Simulation summary

| crystal | space group | system | theory | remark | result |
|---|---|---|---|---|---|
| yttrium in place of an ruthenium atom in amorphous Ru₈₀P₂₀ | - | mean over sites | RPBE on r2SCAN geometries | the same calculation in r2SCAN missed its lab check; a learned potential made the glass; only 1 site gave a value; sites were chosen for an easy hop of the host's atom | ΔEa vs Ru self-diffusion, vacancy hop (barrier difference − binding) -0.48 eV |
| gas-phase protolysis Rh(EtCp)(cod) + HCl → Rh(cod)Cl + EtCpH | - | EtCpH: 1-ethylcyclopentadiene, cod: 1,5-cyclooctadiene | PBE0-D3(BJ)//ωB97X-D3(BJ) | the same calculation in ωB97M-V missed its lab check on transition metals' reaction enthalpies | molar reaction enthalpy ΔrH at T = 298 K 76.9 kJ mol⁻¹ |
| amorphous In-Ga-Zn-O (In:Ga:Zn = 2:3:1) | - | O atom (bonded to 3 Ga at 1.84 to 1.97 Å), defect-free, quenched sample 4 | r²SCAN | such values missed their lab check; a learned potential made the glass | C_Q(¹⁷O) 5.27 MHz; asymmetry ηQ of the quadrupole coupling tensor 0.60 |
| antipolar Pbca polymorph of ZrO₂ co-substituted with yttrium (12.5% of metal sites) and germanium (6.25% of metal sites) and compensated by oxygen vacancies (3.12% of oxygen sites) | - | stress-free, one quasi-random Zr26Y4Ge2O62 cell | LDA | not checked against measurements | min(apc, bpc, cpc) 5.039 angstrom; intermediate pseudocubic lattice parameter 5.063 angstrom; maximum pseudocubic lattice parameter 5.197 angstrom |
| single Sn atom on freestanding 1H-MoTe₂ monolayer with one Te vacancy in the top Te layer | - | - | r2SCAN+rVV10 | not checked against measurements; assumes that the spin changes freely | top-to-bottom penetration barrier (Eb) from the as-landed adsorbed state 4.43 eV; out-of-plane diffusion barrier across the sheet from the bottom side, from the landing site 1.97 eV |
| heavily lead-doped 3C-SiC (F-43m, doping concentration 3.0×10²¹ cm⁻³, 6.25% C-site substitution) | - | periodic array of neutral dopants, at the undoped r2SCAN lattice, no spin-orbit coupling | TASK on r2SCAN geometries | not checked against measurements; the doped cell is a semimetal; the valence band edge is ill-defined | theoretical ⟨EIB⟩ − EV of the lowest gap impurity band 0.66 eV; theoretical impurity band bottom of the lowest in-gap band, above the VBM 0.42 eV; theoretical top of the lowest impurity band in the band gap, measured from the valence band maximum 1.21 eV; filling fraction of the lowest-lying in-gap impurity band 100 %; Pb contribution to the lowest impurity band within the band gap 34 %; share on Pb's neighbours of the lowest impurity band in the gap 23 % |
| amorphous Ga2O3 | - | O atom (bonded to 3 Ga; 3.89 Å from the defect) at an O vacancy holding one H (charge +1; as H on metal; the missing O was bonded to 3 Ga; nearest metals Ga at 2.0 Å, Ga at 2.0 Å, Ga at 2.2 Å, Ga at 3.1 Å and Ga at 3.3 Å) | LAK on r2SCAN geometries | such values missed their lab check; a learned potential made the glass | C_Q(¹⁷O) 6.12 MHz |
| nitrogen on the oxygen site near the interface of a-Al₂O₃ on a-In₃GaZn₂O₈ | - | 2.4 Å into the amorphous In3GaZn2O8 from interface 1, at a site bonded to 2 Ga + 1 Zn | HSE06 | one site in one model; a metastable level; the glass itself may hold the carrier; includes a wider rearrangement of the stack; not converged with the cell's size; its depth differs with its charge; this method missed its lab check; includes rebonding | vertical CTL (+4 → +5) referenced to the VBM of a-In₃GaZn₂O₈ 0.46 eV; structural relaxation energy after vertical charging, q = +4 to q = +5 1.57 eV; mass-weighted displacement ΔQ between charge states +5 and +4 7.0 amu^½ Å |
| scandium trialuminide | Pm-3m | free-standing (111) slab, 3.07 nm thick,, 13 atomic layers, with 3.5 O atoms/nm² adsorbed in an ordered layer on the top face, 300 K, current along [10-1], by projection on atomic spheres | r²SCAN | - | layer-resolved ballistic conductance fraction (layer 12 from the top, mixed Al–Sc plane) 8.4 %; layer-resolved ballistic conductance fraction (layer 13 from the top, mixed Al–Sc plane) 8.8 % |
| otherwise clean GaP(110) | - | reaction PH3(g) + CH3* → PH2* + CH4(g) (exchange with a surface group; the molecule's H atom bonds to the surface group's C atom, and the rest of the molecule stays on the surface) at a surface Ga atom, a neighbouring P bears H, 1.25 nm² cell | r2SCAN+rVV10 | - | saddle-point distance R(H···C) of the bond formed in the reaction 1.40 angstrom; TS bond length of the scissile P-H bond 1.78 angstrom; TS bond length of the scissile Ga-C bond 2.17 angstrom; lower bound on the magnitude of the unstable-mode frequency at the transition state 1189 1/cm |
| rutile SnO2 | P42/mnm | F on O's site next to Ga on Sn's site, charge +1, spin 1/2, about Cs symmetry, nucleus: Sn with 6 O at 2.01 to 2.20 Å, 2.2 Å from the atom with the most spin | DD-PBE0 on HSE06 geometries | the isotropic part lacks core polarization | a_iso(¹¹⁹Sn) 101 MHz; anisotropic ¹¹⁹Sn hyperfine coupling constant b (A∥ = a + 2b) 4.74 MHz |
| Al(CH₃CH(CH₂)CH₃)3F* → Al(CH₃CH(CH₂)CH₃)3* + F* on the Al/Ru-terminated RuAl(110) surface | - | - | harmonic transition-state theory on optB88-vdW//rev-vdW-DF2 | the same calculation in rev-vdW-DF2 missed its lab check on barriers | decadic logarithm of the forward rate coefficient in s⁻¹ at 200 °C 4.5; decadic logarithm of the forward rate coefficient in s⁻¹ at 300 °C 5.9; decadic logarithm of the forward rate coefficient in s⁻¹ at 400 °C 6.8; log10 kb (s⁻¹ per site, unit coverages) at 300 °C 5.1 |
| theta-alumina | - | silicon–hafnium complex (Si(Al)–Hf(Al)), charge +1, spin 1/2, on the Al site with 4 O at a mean 1.77 Å and the Al site with 6 O at a mean 1.93 Å, about Cs symmetry, nucleus: Al with 4 O at 1.76 to 1.79 Å, 2.99 Å from the atom with the most spin, mean of 2 alike | HSE06 | this charge is never the stable one; the isotropic part lacks core polarization | principal ²⁷Al hyperfine coupling of smallest magnitude 5.78 MHz; intermediate-magnitude principal value of the ²⁷Al hyperfine tensor 6.63 MHz; principal ²⁷Al hyperfine coupling of largest magnitude 22.8 MHz |
| niobium nitride | Fm-3m | under a constant hydrostatic tension of 2 GPa, in tension along [100], other stresses relaxed, stress and strain counted from the hydrostatic state | r²SCAN | in r2SCAN the structure is unstable, or nearly so, even before it's strained | [010] lateral strain at a longitudinal tensile strain of 15% -2.5 % |
| bare (110) facet of GaSb | - | etch step (*Sb)2(*SbCl)GaCl → the surface without it + GaCl(g) (GaCl leaving; once the site has reacted with 1 Cl2), 1.58 nm² cell | r2SCAN+rVV10 | it's only for a move to another site; the saddle may be that of another motion | ΔE_ZPE for the activation barrier -0.04 eV |
| α-cristobalite SiO₂ (101) with silanol number αOH = 4.9 nm⁻² (single silanols) | - | C atom (in C3H7O2V; bonded to H, O and 2 C) of the adsorbed product of the step O-VO(OiPr)2* + H → O-VO(OiPr)* + iPrOH (earlier: VO(OiPr)3 binds at O-H and loses OiPr as iPrOH), coverage 0.61 per nm² | r2SCAN ΔSCF on r2SCAN+rVV10 geometries | its lab check passed, but had no case like this; the product may have lower forms | C 1s binding energy (referenced to the vacuum level of the adsorbate-free surface, calibrated to one measured line) 291.52 eV |
| Al(CH₃)₃ adsorbed on (110)-oriented, Al/Co-terminated CoAl after prior adsorption of 3.3 CH₂CHCH₂ per nm² | - | 0.91 nm² cell | optB88-vdW//rev-vdW-DF2 | the same calculation in rev-vdW-DF2 missed its lab check on clean surfaces | adsorption energy E_ads (negative = bound) -0.90 eV |
| amorphous In-Ga-Zn-O (In:Ga:Zn = 1:3:6) | - | O atom (bonded to 2 Ga and 1 Zn; 2.65 Å from the defect) at an O vacancy holding two H (charge 0; as two H on metals; the missing O was bonded to 2 Ga and 1 Zn; nearest metals Ga at 1.8 Å, Ga at 1.9 Å, Zn at 2.5 Å, Ga at 2.6 Å and Zn at 3.2 Å) | r²SCAN | such values missed their lab check; a learned potential made the glass | C_Q(¹⁷O) 5.35 MHz; asymmetry ηQ of the quadrupole coupling tensor 0.36 |
| bare (111)-oriented platinum surface | - | O atom (bonded to Mo) of intact adsorbed MoO2Cl2, coverage 0.94 per nm² | r2SCAN on r2SCAN+rVV10 geometries | partly dissociated, with a bond stretched by over 18% | ground-state QTAIM charge of O -0.74 e; Bader charge on core-ionised O, counting the hole's positive charge -0.56 e; number of electrons gained by the adsorbate on core-hole formation from Bader analysis, which overestimates the charge transfer 0.87 |
| β-Si₃N₄(0001) with 6.0 × 10^14 cm⁻² NH₂ and 6.0 × 10^14 cm⁻² NH | - | etch step (*N)2(*NH)Si(NH2) + HF(g) + HF(g) → (*N)(*NH)SiF(NH2) + *NH + HF(g) (HF breaking the Si-N back bond (to *N), with a second HF as the proton's relay), 1.50 nm² cell | HSE06-D3(BJ)//r2SCAN+rVV10 | not checked against measurements; a proton is already shared or passed in the adsorbed state | total adsorption energy of both molecules before reaction, negative if bound -1.44 eV |
| ruthenium | P6₃/mmc | ordered alloy formed by replacing 1 out of every 16 Ru atoms with As, neutral Ru15As cell of symmetry P-6m2, in tension along [0001], other stresses relaxed | r²SCAN | run without spin, though a magnetic state lies lower at the highest stress | interatomic distance of the most elongated Ru-As neighbor pair at 0% strain in tension 2.661 angstrom; interatomic distance of the most elongated Ru-As neighbor pair at 1% strain in tension 2.682 angstrom; interatomic distance of the most elongated Ru-As neighbor pair at 2.5% strain in tension 2.716 angstrom; interatomic distance of the most elongated Ru-As neighbor pair at 5% strain in tension 2.777 angstrom; interatomic distance of the most elongated Ru-As neighbor pair at 7.5% strain in tension 2.846 angstrom; interatomic distance of the most elongated Ru-As neighbor pair at 8.8% strain in tension 2.885 angstrom |
| gas-phase proton-transfer reaction TaBr₄Cl + HCl → TaBr₃Cl₂ + HBr | - | - | CCSD(T)//ωB97X-D3(BJ) | the same calculation in ωB97M-V missed its lab check on transition metals' reaction enthalpies | molar reaction enthalpy ΔrH at T = 298 K -0.7 kJ mol⁻¹ |
| gaseous CuCl(NCMe) | - | name: (acetonitrile)chlorocopper | PBE0-D3(BJ)//ωB97X-D3(BJ) | not checked against measurements; the ion may have a lower form | adiabatic EA with rearrangement of the anion 0.57 eV |
| the reaction SiCl4* → SiCl3* + Cl* on Si-terminated Mo3Si(110) precovered with 8.9 C per nm² | - | 1.35 nm² cell | optB88-vdW//rev-vdW-DF2 | not checked against measurements; the surface itself rearranges; an adsorbed state may be short-lived; may include a further rebuilding of the surface | reaction energy relative to isolated adsorbed species, without coadsorbate interactions -1.24 eV |